DFT results

compound	symmetry	theory	near-Fermi-level density of states (DOS, window half-width ≈ 0.4 eV) [states/eV per atom]
AgSn5	Fmmm	PBEsol	0.441
La2IrPt3Si4	P-4m2	TM	0.489